Computed values

Compound & Symmetry & System & Theory & Effective mass of electrons [m₀] \\
\hline
ordered Cd$_{0.5}$Zn$_{0.5}$Te & Pmm2 & (001) biaxial strain, ε = +1.5% & DFT-PBE & 0.06 \\